- SrSb in Pmmn: DFT-r2SCAN V/N 37.7 Å³ per atom
- F₆Rb₂Th in P-62m: DFT-HSE06 computed E_g^dir 8.74 eV, ρ 5.40 g/cc, E_compound − E_competing phases -20 meV atom⁻¹
- AuCl₄Cs₂ in Cmmm: r2SCAN+rVV10 net magnetic moment μ 0.00 μ_B/atom
- Mg₃PoSe₂ in Cc: DFT-HSE06 computed E_g^dir 2.51 eV
- Fe₂MoO₁₂Sr₅ in R3: r2SCAN+U V/N 13.5 Å³ per atom
- Cs2KP in P63/mmc: DFT-HSE06 computed bandgap 0.80 eV
- BBiCs₂S₄ in C2/m: DFT-r2SCAN computed bandgap 1.81 eV
- Al₂BiLaO₆ in Pmc2₁, gap: HSE06: the Bethe-Salpeter equation (on r2SCAN's bands) Bethe-Salpeter binding energy E_b of the first singlet exciton 0.289 eV, energy offset ΔE of the lowest optically bright exciton from the lowest singlet state 0.000 meV, total oscillator strength density of the lowest-lying bright exciton 0.15 per nm³, f_osc (first bright exciton, optimal polarization) 0.4 per nm³
- H₃ISi in P2₁/c: r2SCAN+D3 net magnetic moment μ 0.00 μ_B/atom
- Be₄FeTi in F-43m: DFT-r2SCAN ρ 4.13 g/cc, E_compound − E_competing phases -57 meV atom⁻¹, crystal binding energy relative to isolated atoms 4.39 eV per atom, Fermi-level density of states 0.05 per eV per atom
- BaCrCl4 in I41md: DFT-PBE net magnetic moment μ 0.67 μ_B/atom
- AuBaSn in P-62m: DFT-PBE ρ 8.28 g/cc, E_compound − E_competing phases 37 meV atom⁻¹, crystal binding energy relative to isolated atoms 3.37 eV per atom, Fermi-level density of states 0.47 per eV per atom
- Ca₃In₂O₁₂Si₃ garnet: DFT-HSE06 computed E_g^dir 5.66 eV, ρ 4.43 g/cc, E_compound − E_competing phases -4 meV atom⁻¹
- HgSnTe₄Tl₂ in C222: r2SCAN+rVV10 elastic shear modulus 10 GPa, Young's modulus 27 GPa
- Mn2Be17 in R-3m, double counting: fixed, kelvin: 600: PBEsol+DMFT at 600 K with a fixed double counting share of the density of states projected onto magnetic ions at the poorer gap edge in dynamical mean-field theory (0 if there is no gap or a wide band sets it) 0.0 %
- Al₂BeMnO₆ in Pmn2₁: r2SCAN+U incompressibility 219 GPa